Q: What does PBEsol give for a two-dimensional (2D) nanosheet of CrTaSe4 (uniaxial Δa/a0 = -0.8%, with a the shortest lattice vector)?
A: The transverse strain in the plane is 0.074 %.

Task: estimate the PBEsol result for a sheet of SnS (+0.8% uniaxial strain along a shortest lattice vector).
Answer: transverse strain in the plane -0.585 %

Q: What does PBEsol give for a two-dimensional (2D) nanosheet of SbNbTe4 (uniaxial strain of +2% in the sheet plane, transverse to the shortest primitive vector)?
A: The transverse strain in the plane is -0.589 %.

Q: What does PBE give for a sheet of SnGeBi4Te8 (+1.5% uniaxial strain in its plane, at right angles to a shortest lattice vector)?
A: The transverse strain in the plane is -0.337 %.